First-principles data

Si(001) surface with 3 added O (configuration 936076)
functional: PBEsol
energy relative to the initial configuration: -0.85 eV